First-principles data

HfTaTeSSe2 (space group No. 6), (1+1) SL by r²SCAN+rVV10 → density 7.805 g/cm^3, average nearest-neighbor distance ⟨d_NN⟩ 2.605 angstrom, lattice parameter along the a axis 6.286 angstrom, unit-cell parameter b 3.620 angstrom, cell length c 12.66 angstrom, lattice parameter β (conventional cell) 90.05 °
ZrSnS2Te2 (space group No. 9) by PBEsol → density 5.276 g/cm^3, average nearest-neighbor distance ⟨d_NN⟩ 2.651 angstrom, lattice parameter along the a axis 10.63 angstrom, unit-cell parameter b 11.37 angstrom, cell length c 7.536 angstrom, lattice parameter β (conventional cell) 133.0 °
CuAgAs2S2 (space group No. 26), (1+1) SL by r2SCAN → density 5.023 g/cm^3, average nearest-neighbor distance ⟨d_NN⟩ 2.299 angstrom, lattice parameter along the a axis 3.836 angstrom, unit-cell parameter b 5.731 angstrom, cell length c 11.59 angstrom, mean bond length at the Cu site for 4-fold coordination 2.329 angstrom
CoPdPt6Si4 (space group No. 6) by PBEsol → density 14.29 g/cm^3, average nearest-neighbor distance ⟨d_NN⟩ 2.361 angstrom, lattice parameter along the a axis 6.090 angstrom, unit-cell parameter b 3.776 angstrom, cell length c 7.323 angstrom, lattice parameter β (conventional cell) 91.48 °
LuIrAl2 (space group No. 63) by r2SCAN → density 9.597 g/cm^3, average nearest-neighbor distance ⟨d_NN⟩ 2.600 angstrom, lattice parameter along the a axis 4.141 angstrom, unit-cell parameter b 9.915 angstrom, cell length c 7.098 angstrom, mean bond length at the Ir site for 9-fold coordination 2.680 angstrom
Pb2CdSnSe2S2 (space group P2/m), 2 + 2 superlattice by r2SCAN → density 6.986 g/cm^3, average nearest-neighbor distance ⟨d_NN⟩ 2.896 angstrom, lattice parameter along the a axis 7.264 angstrom, unit-cell parameter b 4.170 angstrom, cell length c 13.84 angstrom, lattice parameter β (conventional cell) 100.2 °
HfZrGe2Se8 (space group No. 82) by r2SCAN → density 6.319 g/cm^3, average nearest-neighbor distance ⟨d_NN⟩ 2.479 angstrom, lattice parameter along the a axis 6.272 angstrom, cell length c 13.99 angstrom, mean bond length at the Ge site for 4-fold coordination 2.432 angstrom
TiAg3 (space group No. 59) by r2SCAN → density 9.136 g/cm^3, average nearest-neighbor distance ⟨d_NN⟩ 2.817 angstrom, lattice parameter along the a axis 4.726 angstrom, unit-cell parameter b 5.861 angstrom, cell length c 4.875 angstrom, mean bond length at the Ag site for 12-fold coordination 2.880 angstrom